Relaxed structures from a DFT study of interstitial B at the Lomer edge dislocation in C (Fd-3m)

They can include metastable forms and reference structures, such as a clean host or a free molecule. Learned potentials proposed many of the starting structures, and made any amorphous part.

The defect in the dipole's cell (BC560, net moment 1 μB), relaxed in r2SCAN:
561
Lattice="12.608 -12.6352 -1.2587 12.6073 12.6352 1.2585 0 0 10.0687" pbc="T T T"
C 12.612 -11.272 -0.003
C 13.984 -10.377 -0.002
C 11.472 -10.337 -0.003
C 12.909 -7.665 -0.001
C 15.448 -7.682 -0.003
C 7.975 -7.572 0.001
C 10.434 -7.636 -0.001
C 11.684 -6.76 0
C 14.19 -6.767 -0.001
C 16.756 -6.774 -0.004
C 6.723 -6.737 0.001
C 9.222 -6.744 0
C 5.484 -4.232 0
C 7.962 -4.232 0
C 10.393 -4.133 0.001
C 12.855 -4.069 0.002
C 15.401 -4.026 0.003
C 18.035 -3.968 -0.03
C 20.697 -4.006 -0.014
C 6.723 -3.433 0
C 4.315 -3.304 -0.001
C 9.13 -3.305 0
C 11.546 -3.189 0.002
C 14.041 -3.14 0.004
C 16.613 -3.061 0.003
C 19.404 -3.083 -0.009
C 22.067 -3.094 -0.004
C 5.923 -0.847 -0.001
C 7.519 -0.848 -0.001
C 0.994 -0.47 -0.003
C 3.502 -0.543 -0.002
C 9.937 -0.543 0.001
C 12.435 -0.463 0.004
C 14.934 -0.393 0.014
C 23.686 -0.423 -0.004
C 21.112 -0.315 -0.007
C 17.372 -0.164 0.062
B 19.371 -2.021 1.228
C 20.928 -1.177 1.245
C 12.473 -12.159 1.256
C 14.068 -9.482 1.256
C 11.561 -9.444 1.256
C 12.868 -8.562 1.257
C 15.415 -8.596 1.256
C 10.398 -8.507 1.257
C 6.723 -5.902 1.26
C 9.221 -5.897 1.259
C 11.683 -5.877 1.259
C 14.188 -5.858 1.259
C 16.756 -5.841 1.253
C 19.338 -5.843 1.251
C 5.471 -5.067 1.259
C 7.975 -5.068 1.259
C 10.432 -5.004 1.259
C 12.902 -4.966 1.26
C 15.442 -4.938 1.259
C 18.042 -4.891 1.252
C 6.722 -2.625 1.258
C 4.38 -2.438 1.258
C 9.063 -2.438 1.259
C 11.453 -2.295 1.261
C 13.95 -2.244 1.264
C 16.533 -2.154 1.266
C 22.114 -2.177 1.253
C 5.637 -1.675 1.258
C 7.805 -1.675 1.258
C 3.32 -1.432 1.257
C 10.12 -1.432 1.26
C 12.583 -1.354 1.262
C 15.096 -1.294 1.267
C 23.541 -1.311 1.255
C 17.654 -1.112 1.258
C 5.17 1.192 1.257
C 8.271 1.191 1.258
C 2.538 1.314 1.256
C 10.899 1.315 1.26
C 13.423 1.376 1.265
C 22.744 1.433 1.255
C 15.872 1.478 1.282
C 18.226 1.689 1.267
C 20.405 1.659 1.254
C 6.722 2.076 1.256
C 3.978 2.189 1.256
C 9.464 2.187 1.258
C 12.061 2.261 1.261
C 14.558 2.322 1.272
C 21.672 2.428 1.254
C 16.964 2.455 1.269
C 19.325 2.622 1.259
C 5.43 4.91 1.255
C 8.021 4.905 1.255
C 10.61 4.946 1.257
C 13.142 4.974 1.26
C 15.614 5.009 1.261
C 18.076 5.067 1.261
C 6.728 5.849 1.253
C 9.31 5.849 1.254
C 11.867 5.865 1.257
C 14.367 5.88 1.259
C 16.83 5.896 1.26
C 15.661 8.503 1.258
C 10.67 8.595 1.256
C 13.202 8.564 1.257
C 14.506 9.446 1.257
C 12.014 9.486 1.256
C 12.612 -11.271 2.514
C 13.984 -10.377 2.515
C 11.472 -10.335 2.515
C 12.909 -7.665 2.516
C 15.448 -7.682 2.514
C 7.975 -7.573 2.519
C 10.434 -7.636 2.517
C 11.684 -6.76 2.517
C 14.19 -6.767 2.516
C 16.755 -6.773 2.514
C 6.723 -6.737 2.519
C 9.222 -6.744 2.518
C 5.483 -4.231 2.517
C 7.962 -4.232 2.518
C 10.394 -4.133 2.518
C 12.858 -4.068 2.519
C 15.406 -4.024 2.519
C 18.022 -3.959 2.518
C 20.649 -3.97 2.513
C 6.722 -3.433 2.517
C 4.313 -3.304 2.517
C 9.131 -3.305 2.518
C 11.55 -3.189 2.519
C 14.051 -3.142 2.52
C 16.636 -3.073 2.518
C 22.026 -3.087 2.508
C 19.325 -3.007 2.53
C 5.923 -0.847 2.516
C 7.52 -0.848 2.517
C 0.99 -0.47 2.514
C 3.5 -0.543 2.515
C 9.94 -0.543 2.518
C 12.446 -0.466 2.521
C 14.971 -0.408 2.527
C 23.674 -0.422 2.513
C 17.557 -0.285 2.53
C 21.079 -0.306 2.507
C 5.002 0.314 2.515
C 8.44 0.313 2.517
C 2.397 0.429 2.515
C 11.041 0.43 2.519
C 13.567 0.484 2.523
C 22.565 0.548 2.516
C 16.067 0.573 2.536
C 20.126 0.837 2.515
C 18.511 0.85 2.521
C 6.722 3.002 2.514
C 4.044 3.094 2.514
C 9.4 3.092 2.516
C 11.98 3.155 2.519
C 14.478 3.207 2.525
C 16.909 3.314 2.524
C 21.739 3.298 2.515
C 19.328 3.43 2.519
C 5.411 3.977 2.514
C 8.035 3.973 2.514
C 10.639 4.035 2.516
C 13.179 4.08 2.521
C 15.646 4.141 2.522
C 18.087 4.232 2.52
C 20.569 4.227 2.518
C 16.832 6.742 2.518
C 9.313 6.777 2.514
C 11.871 6.772 2.516
C 14.37 6.762 2.518
C 15.622 7.633 2.517
C 8.038 7.722 2.514
C 10.623 7.686 2.515
C 13.153 7.669 2.516
C 14.594 10.339 2.515
C 12.094 10.384 2.514
C 13.459 11.277 2.515
C 12.473 -12.159 3.771
C 14.068 -9.482 3.773
C 11.562 -9.443 3.774
C 12.868 -8.561 3.774
C 15.415 -8.595 3.773
C 10.398 -8.507 3.776
C 6.723 -5.902 3.777
C 9.221 -5.897 3.776
C 11.683 -5.876 3.776
C 14.189 -5.858 3.776
C 16.754 -5.846 3.775
C 19.334 -5.843 3.77
C 5.471 -5.067 3.776
C 7.975 -5.068 3.776
C 10.432 -5.004 3.776
C 12.904 -4.966 3.777
C 15.443 -4.939 3.776
C 18.033 -4.898 3.772
C 6.722 -2.625 3.775
C 4.379 -2.437 3.775
C 9.065 -2.438 3.776
C 11.459 -2.296 3.777
C 13.966 -2.247 3.779
C 16.57 -2.174 3.78
C 22.093 -2.185 3.766
C 19.341 -2.082 3.772
C 5.637 -1.674 3.775
C 7.806 -1.675 3.775
C 3.319 -1.432 3.774
C 10.123 -1.432 3.776
C 12.592 -1.355 3.778
C 15.121 -1.298 3.781
C 23.533 -1.308 3.769
C 17.749 -1.176 3.782
C 20.901 -1.19 3.764
C 5.17 1.192 3.774
C 8.272 1.191 3.775
C 2.538 1.314 3.773
C 10.902 1.314 3.776
C 13.431 1.371 3.78
C 22.745 1.435 3.772
C 15.9 1.451 3.786
C 18.236 1.676 3.78
C 20.411 1.667 3.775
C 6.721 2.077 3.773
C 3.978 2.189 3.773
C 9.465 2.187 3.775
C 12.064 2.26 3.777
C 14.568 2.312 3.782
C 16.975 2.444 3.782
C 21.674 2.432 3.775
C 19.327 2.62 3.779
C 5.429 4.912 3.772
C 8.02 4.907 3.772
C 10.609 4.947 3.773
C 13.142 4.974 3.777
C 15.615 5.008 3.778
C 18.077 5.066 3.778
C 6.726 5.853 3.771
C 9.307 5.851 3.772
C 11.866 5.866 3.774
C 14.367 5.88 3.777
C 16.83 5.895 3.777
C 15.658 8.504 3.775
C 10.652 8.602 3.771
C 13.195 8.566 3.773
C 14.501 9.446 3.774
C 12.001 9.488 3.772
C 12.614 -11.271 5.03
C 13.984 -10.377 5.031
C 11.474 -10.336 5.031
C 12.909 -7.665 5.034
C 15.448 -7.683 5.033
C 7.975 -7.573 5.035
C 10.434 -7.636 5.034
C 11.685 -6.76 5.034
C 14.19 -6.767 5.034
C 16.755 -6.775 5.032
C 6.723 -6.737 5.035
C 9.222 -6.744 5.035
C 5.484 -4.231 5.034
C 7.962 -4.232 5.034
C 10.395 -4.133 5.035
C 12.861 -4.068 5.036
C 15.409 -4.026 5.037
C 18.022 -3.961 5.034
C 20.664 -3.979 5.02
C 6.723 -3.433 5.034
C 4.314 -3.304 5.033
C 9.132 -3.305 5.035
C 11.552 -3.189 5.035
C 14.055 -3.143 5.037
C 16.643 -3.078 5.038
C 22.032 -3.093 5.021
C 19.346 -2.993 5.025
C 5.923 -0.847 5.033
C 7.52 -0.848 5.034
C 0.99 -0.47 5.03
C 3.5 -0.543 5.032
C 9.942 -0.544 5.034
C 12.45 -0.467 5.036
C 14.979 -0.413 5.038
C 23.674 -0.423 5.027
C 17.586 -0.303 5.045
C 21.067 -0.316 5.024
C 5.002 0.314 5.032
C 8.441 0.313 5.033
C 2.398 0.429 5.032
C 11.043 0.429 5.035
C 13.571 0.483 5.037
C 22.567 0.546 5.029
C 16.078 0.562 5.041
C 18.519 0.846 5.04
C 20.127 0.837 5.035
C 6.722 3.002 5.031
C 4.044 3.094 5.032
C 9.4 3.091 5.032
C 11.982 3.154 5.034
C 14.482 3.202 5.037
C 16.912 3.309 5.038
C 21.74 3.297 5.035
C 19.329 3.427 5.038
C 5.411 3.977 5.031
C 8.035 3.973 5.03
C 10.64 4.034 5.031
C 13.181 4.078 5.034
C 15.649 4.138 5.037
C 18.088 4.23 5.038
C 20.569 4.226 5.036
C 16.831 6.742 5.035
C 9.309 6.779 5.028
C 11.869 6.773 5.03
C 14.369 6.762 5.033
C 15.621 7.634 5.034
C 8.031 7.728 5.024
C 10.618 7.688 5.027
C 13.151 7.669 5.031
C 14.591 10.339 5.032
C 12.085 10.383 5.029
C 13.456 11.277 5.031
C 12.477 -12.16 6.288
C 14.068 -9.482 6.291
C 11.561 -9.444 6.291
C 12.868 -8.562 6.291
C 15.414 -8.597 6.291
C 10.398 -8.507 6.293
C 6.723 -5.902 6.293
C 9.222 -5.896 6.293
C 11.684 -5.876 6.293
C 14.189 -5.858 6.294
C 16.756 -5.844 6.293
C 19.343 -5.849 6.285
C 5.472 -5.067 6.293
C 7.975 -5.068 6.293
C 10.432 -5.004 6.293
C 12.904 -4.965 6.293
C 15.445 -4.937 6.294
C 18.044 -4.893 6.291
C 6.722 -2.625 6.292
C 4.38 -2.438 6.292
C 9.064 -2.438 6.293
C 11.458 -2.295 6.293
C 13.962 -2.247 6.295
C 16.563 -2.172 6.299
C 22.114 -2.191 6.278
C 19.397 -2.093 6.28
C 5.638 -1.674 6.292
C 7.806 -1.675 6.292
C 3.321 -1.432 6.29
C 10.123 -1.432 6.293
C 12.59 -1.354 6.294
C 15.113 -1.295 6.297
C 23.542 -1.309 6.283
C 17.722 -1.166 6.316
C 20.92 -1.198 6.278
C 5.17 1.192 6.291
C 8.272 1.191 6.291
C 2.538 1.314 6.29
C 10.901 1.314 6.292
C 13.429 1.372 6.294
C 22.746 1.433 6.288
C 15.894 1.455 6.294
C 18.234 1.676 6.298
C 20.411 1.658 6.297
C 6.721 2.076 6.29
C 3.978 2.189 6.29
C 9.465 2.186 6.291
C 12.064 2.259 6.292
C 14.567 2.313 6.294
C 16.973 2.445 6.297
C 21.674 2.428 6.295
C 19.327 2.616 6.299
C 5.429 4.91 6.289
C 8.021 4.905 6.287
C 10.61 4.944 6.287
C 13.143 4.973 6.291
C 15.615 5.008 6.293
C 18.077 5.066 6.294
C 6.726 5.85 6.287
C 9.311 5.846 6.283
C 11.868 5.864 6.288
C 14.367 5.879 6.291
C 16.83 5.895 6.293
C 15.658 8.504 6.291
C 10.656 8.599 6.283
C 13.196 8.565 6.289
C 14.502 9.446 6.29
C 12.002 9.487 6.286
C 12.613 -11.272 7.548
C 13.984 -10.378 7.549
C 11.473 -10.336 7.548
C 15.448 -7.684 7.549
C 16.755 -6.776 7.548
C 20.705 -4.02 7.509
C 19.452 -3.06 7.486
C 22.074 -3.104 7.531
C 0.995 -0.47 7.548
C 3.502 -0.543 7.549
C 23.687 -0.424 7.544
C 21.104 -0.322 7.538
C 5.002 0.313 7.55
C 2.399 0.428 7.549
C 22.577 0.545 7.543
C 6.722 3.001 7.548
C 4.044 3.093 7.549
C 9.4 3.09 7.549
C 5.411 3.975 7.548
C 8.036 3.971 7.547
C 10.64 4.033 7.548
C 13.18 4.078 7.55
C 9.319 6.767 7.536
C 11.873 6.769 7.545
C 14.371 6.761 7.549
C 15.622 7.633 7.55
C 8.053 7.705 7.528
C 10.627 7.681 7.54
C 13.155 7.668 7.547
C 14.594 10.339 7.548
C 12.093 10.382 7.544
C 13.459 11.277 7.547
C 12.909 -7.665 7.55
C 7.975 -7.572 7.552
C 10.434 -7.635 7.551
C 11.684 -6.76 7.551
C 14.19 -6.767 7.551
C 6.723 -6.737 7.552
C 9.222 -6.744 7.552
C 5.484 -4.232 7.551
C 7.962 -4.232 7.551
C 10.394 -4.133 7.552
C 12.857 -4.068 7.552
C 15.408 -4.024 7.555
C 18.045 -3.961 7.556
C 6.723 -3.433 7.551
C 4.315 -3.304 7.55
C 9.131 -3.305 7.551
C 11.548 -3.189 7.552
C 14.047 -3.14 7.554
C 16.633 -3.058 7.56
C 5.923 -0.847 7.55
C 7.519 -0.848 7.551
C 9.939 -0.543 7.551
C 12.442 -0.465 7.552
C 14.955 -0.405 7.553
C 17.495 -0.246 7.551
C 8.44 0.313 7.55
C 11.04 0.43 7.551
C 13.563 0.485 7.553
C 16.052 0.58 7.551
C 20.128 0.819 7.562
C 18.496 0.851 7.565
C 11.981 3.154 7.55
C 14.479 3.205 7.552
C 16.908 3.313 7.553
C 21.739 3.297 7.552
C 19.327 3.429 7.554
C 15.646 4.14 7.552
C 18.087 4.231 7.553
C 20.569 4.226 7.552
C 16.832 6.742 7.551
C 19.749 -2.201 8.691
C 12.476 -12.16 8.807
C 14.068 -9.482 8.808
C 11.561 -9.444 8.808
C 12.868 -8.562 8.808
C 15.415 -8.596 8.808
C 10.397 -8.507 8.809
C 6.723 -5.902 8.811
C 9.221 -5.897 8.81
C 11.683 -5.876 8.81
C 14.188 -5.858 8.81
C 19.344 -5.852 8.802
C 16.755 -5.847 8.804
C 5.472 -5.067 8.81
C 7.975 -5.068 8.81
C 10.432 -5.004 8.81
C 12.903 -4.965 8.811
C 15.443 -4.938 8.81
C 18.042 -4.904 8.8
C 6.722 -2.625 8.81
C 4.382 -2.438 8.809
C 9.062 -2.439 8.81
C 11.449 -2.295 8.811
C 13.931 -2.242 8.814
C 16.451 -2.151 8.825
C 22.205 -2.193 8.797
C 5.638 -1.675 8.809
C 7.805 -1.675 8.81
C 3.323 -1.432 8.808
C 10.118 -1.432 8.81
C 12.576 -1.354 8.813
C 15.067 -1.292 8.818
C 23.575 -1.316 8.803
C 21.066 -1.232 8.787
C 5.17 1.191 8.808
C 8.271 1.191 8.809
C 2.538 1.313 8.808
C 10.899 1.315 8.81
C 13.423 1.375 8.813
C 22.746 1.433 8.805
C 15.877 1.472 8.818
C 18.223 1.69 8.817
C 20.403 1.658 8.813
C 6.722 2.076 8.808
C 3.978 2.188 8.808
C 9.465 2.186 8.808
C 12.061 2.26 8.81
C 14.56 2.318 8.811
C 21.671 2.427 8.81
C 16.963 2.455 8.814
C 19.323 2.621 8.812
C 5.43 4.909 8.806
C 8.022 4.903 8.805
C 10.611 4.944 8.805
C 13.143 4.973 8.809
C 15.614 5.009 8.811
C 18.076 5.067 8.811
C 6.729 5.847 8.803
C 9.312 5.845 8.801
C 11.868 5.864 8.806
C 14.367 5.88 8.809
C 16.83 5.895 8.81
C 15.661 8.503 8.808
C 10.676 8.591 8.797
C 13.204 8.564 8.805
C 14.507 9.445 8.807
C 12.016 9.485 8.803
C 17.466 -1.037 8.887
C 18.77 -1.439 9.152
C 5.002 0.313 10.067
C 8.439 0.313 10.068
C 2.399 0.428 10.067
C 11.038 0.43 10.07
C 13.556 0.486 10.075
C 22.574 0.546 10.059
C 16.018 0.613 10.102
C 20.126 0.82 10.06
C 18.459 0.871 10.076
C 6.723 3.001 10.066
C 4.044 3.093 10.066
C 9.4 3.091 10.067
C 11.98 3.155 10.069
C 14.478 3.207 10.073
C 16.907 3.316 10.074
C 21.739 3.297 10.067
C 19.327 3.431 10.07
C 5.412 3.975 10.065
C 8.036 3.972 10.065
C 10.64 4.034 10.067
C 13.179 4.079 10.07
C 15.645 4.142 10.072
C 18.086 4.233 10.071
C 20.569 4.227 10.069
C 16.832 6.742 10.069
C 9.32 6.769 10.059
C 11.874 6.77 10.065
C 14.371 6.761 10.068
C 15.622 7.633 10.068
C 8.053 7.705 10.052
C 10.628 7.684 10.062
C 13.156 7.668 10.066
C 14.601 10.339 10.066
C 12.116 10.382 10.063
C 13.468 11.275 10.065
